Calculated properties

Q: What does r2SCAN+rVV10 give for monoclinic ordered W0.5Mo0.5O3 (space group #11) (spin-unpolarized)?
A: The theoretical band-gap energy is 0.00 eV.

Task: estimate the hybrid DFT (HSE06) result for orthorhombic CaPoO3 (space group #62).
Answer: theoretical band-gap energy 4.41 eV

Task: estimate the hybrid DFT (HSE06) result for rhombohedral lithium hexafluoroantimonate(V) (LiSbF6) (space group #148).
Answer: theoretical band-gap energy 7.76 eV

Q: What does hybrid DFT (HSE06) give for Li10MgCd2H16 (space group R-3m)?
A: The theoretical band-gap energy is 4.23 eV.

Q: What does hybrid DFT (HSE06) give for cadmium metagermanate ilmenite (space group #148)?
A: The theoretical band-gap energy is 3.38 eV.

Q: What does hybrid DFT (HSE06) give for ZnIr2Se4 (space group Fd-3m)?
A: The theoretical band-gap energy is 1.64 eV.

Q: What does DFT (r2SCAN) give for rhombohedral SrUN2 (space group #166)?
A: The theoretical band-gap energy is 0.00 eV.

As measured, Ag3SI (β, Pm-3m) has an optical gap of 1.11 eV (298 K, annealed, photoacoustic spectroscopy).
Q: What does r2SCAN+rVV10 give for rhombohedral silver sulfide iodide (Ag3SI) (space group #146)?
A: The theoretical band-gap energy is 0.96 eV.

Task: estimate the hybrid DFT (HSE06) result for tetragonal Rb2HgF4 (space group #139).
Answer: theoretical band-gap energy 3.60 eV

As measured, LuOs3B2 (P6/mmm) has a band gap of 0 eV (CaCu5 type, a metal, no gap).
Task: estimate the DFT (r2SCAN) result for hexagonal LuOs3B2 (space group #191).
Answer: theoretical band-gap energy 0.00 eV

Task: estimate the DFT (r2SCAN) result for Lu2Ni2I (space group P63/mmc).
Answer: theoretical band-gap energy 0.00 eV

Task: estimate the DFT (r2SCAN) result for tetragonal SrCa2Ti2O7 (space group #139).
Answer: theoretical band-gap energy 2.26 eV

Q: What does hybrid DFT (HSE06) give for trigonal NaYPo2 (space group #164)?
A: The theoretical band-gap energy is 1.56 eV.

Q: What does DFT (r2SCAN) give for triclinic Cu6Ga4S9 (space group #1) (spin-unpolarized)?
A: The theoretical band-gap energy is 0.84 eV.

Task: estimate the hybrid DFT (HSE06) result for cubic Hg7P4Cl6 (space group #205).
Answer: theoretical band-gap energy 2.98 eV

Task: estimate the HSE06+D3 result for rhombohedral thorium nitride iodide (ThNI) (space group #166).
Answer: theoretical band-gap energy 2.74 eV